First-principles data

orthorhombic CsLuZnS<sub>3</sub> (Cmcm) | hybrid DFT (HSE06) | theoretical bandgap: 3.67 eV